r2SCAN with HSE06 band edges predicts that H_{i} in AgCu2PSe4 (space group I-42m, tetragonal) (in the growth that favours it most) has a defect formation energy ΔHD,q (q = +1, EF = EV) of 1.07 eV, a defect formation energy ΔHD,q (q = 0, EF = EV) of 2.06 eV and a defect formation energy ΔHD,q (q = -1, EF = EV) of 2.34 eV. r2SCAN with HSE06 band edges gives Cu_{i} in chalcopyrite CuInS2 (in the growth that favours it most) a defect formation energy ΔHD,q (q = +1, EF = EV) of 0.57 eV and a defect formation energy ΔHD,q (q = 0, EF = EV) of 1.76 eV. r2SCAN with HSE06 band edges gives Tm_{Mg} in Mg6TiO8 (space group Fm-3m, cubic) (in the growth that favours it most) a defect formation energy ΔHD,q (q = +1, EF = EV) of -2.81 eV and a defect formation energy ΔHD,q (q = 0, EF = EV) of 1.79 eV. r2SCAN with HSE06 band edges predicts that H_{As} in cubic GaAs (in the growth that favours it most) has a defect formation energy ΔHD,q (q = -4, EF = EV) of 8.51 eV. r2SCAN+rVV10 with HSE06 band edges predicts that Va_{Sn} in 4H-SnS2 (space group P6_3mc, hexagonal) (in the growth that favours it most) has a defect formation energy ΔHD,q (q = +4, EF = EV) of -0.76 eV, a defect formation energy ΔHD,q (q = +3, EF = EV) of 0.05 eV, a defect formation energy ΔHD,q (q = +2, EF = EV) of 0.48 eV, a defect formation energy ΔHD,q (q = +1, EF = EV) of 1.42 eV, a defect formation energy ΔHD,q (q = 0, EF = EV) of 2.40 eV and a defect formation energy ΔHD,q (q = -1, EF = EV) of 4.77 eV. r2SCAN+rVV10 with HSE06 band edges predicts that Va_{S} in BiS2 (space group C2/m, monoclinic) (site 4i at 0.42 0 0.47, in the growth that favours it most) has a defect formation energy ΔHD,q (q = 0, EF = EV) of 0.69 eV, a defect formation energy ΔHD,q (q = -1, EF = EV) of 2.08 eV and a defect formation energy ΔHD,q (q = -2, EF = EV) of 3.10 eV. r2SCAN with HSE06 band edges predicts that N_{Se} in CdGa4As4Se (space group R3m, rhombohedral) (in the growth that favours it most) has a defect formation energy ΔHD,q (q = 0, EF = EV) of 1.95 eV and a defect formation energy ΔHD,q (q = -1, EF = EV) of 1.99 eV. r2SCAN with HSE06 band edges gives F_{S} in ordered Hg0.5Cd0.25Zn0.25S (space group I-42m, tetragonal) (in the growth that favours it most) (remark: further charges may be stable) a defect formation energy ΔHD,q (q = +1, EF = EV) of -0.29 eV and a defect formation energy ΔHD,q (q = -1, EF = EV) of 2.34 eV.